r²SCAN gives MgCuAs in #62 a calculated density of 5.56 g/cm3, a decomposition energy (negative if stable) of 15 meV/atom, a cohesive energy of 3.26 eV/atom and an electronic DOS g(E_F) of 0.02 per eV per atom.

r²SCAN predicts that Tb2CH2 in #164 has a calculated density of 7.77 g/cm3 and an electronic DOS g(E_F) of 0.059 per eV per atom.

r²SCAN+rVV10 gives KCaP in #129 a calculated density of 1.98 g/cm3, a decomposition energy (negative if stable) of -68 meV/atom and a cohesive energy of 3.20 eV/atom.

r²SCAN predicts that SrSiF6 in R-3 has a calculated density of 3.48 g/cm3, a decomposition energy (negative if stable) of 31 meV/atom and a cohesive energy of 5.25 eV/atom.

r²SCAN gives MgMoO4·H2O in Fddd a calculated density of 2.32 g/cm3, a decomposition energy (negative if stable) of 70 meV/atom and a cohesive energy of 4.86 eV/atom.

r²SCAN predicts that ScPdAl2 in Cmcm has a calculated density of 4.93 g/cm3, a decomposition energy (negative if stable) of -16 meV/atom and an electronic DOS g(E_F) of 0.43 per eV per atom.

vdW-DF-cx gives NaTi2S4 in #160 a calculated density of 3.20 g/cm3, a decomposition energy (negative if stable) of 41 meV/atom and an electronic DOS g(E_F) of 0.50 per eV per atom.

r²SCAN predicts that IrBe in #221 has a calculated density of 15.48 g/cm3, a decomposition energy (negative if stable) of -121 meV/atom, a cohesive energy of 6.04 eV/atom and an electronic DOS g(E_F) of 0.57 per eV per atom.

r²SCAN gives Tl2PtF6 in #164 a calculated density of 8.13 g/cm3, a decomposition energy (negative if stable) of -73 meV/atom and a cohesive energy of 3.54 eV/atom.

r²SCAN gives LaAcAl4 in #191 a calculated density of 4.87 g/cm3, a decomposition energy (negative if stable) of 14 meV/atom, a cohesive energy of 4.13 eV/atom and an electronic DOS g(E_F) of 0.54 per eV per atom.

r²SCAN+rVV10 gives NH4K3I4 in #217 a calculated density of 3.47 g/cm3, a decomposition energy (negative if stable) of 20 meV/atom and a cohesive energy of 2.97 eV/atom.

GGA-PBEsol gives LuCuGe in #62 a calculated density of 10.10 g/cm3 and an electronic DOS g(E_F) of 0.26 per eV per atom.